Computed values

hexagonal Gd$_2$O$_3$ (space group P$\bar{3}$m1, No. 164) was studied in RPBE, where its largest single-site spin moment (m$_{max}$) equals 6.991 μ_B.
Within rev-vdW-DF2, o-HfO$_2$ (space group Pca2$_1$, No. 29) is found to have an orientationally averaged effective hole mass (harmonic average) of 1.909 mₑ.
rhombohedral Li1 Mo1 N2 (space group R3m, No. 160) ((10$\bar{1}$0)-plane biaxial strain: +1%) was studied in SevenNet-l3i5 (machine-learned potential), where its elastic strain energy equals -1.275 meV/atom and its direction-averaged in-plane stress σ$_{ip}$ (positive for tension) equals 0.383 GPa.
GeSi5C6 (space group P3m1) (+3% uniaxial strain along [11-20], other dimensions held) was studied in GGA-PBEsol, where its theoretical band gap equals 1.32 eV.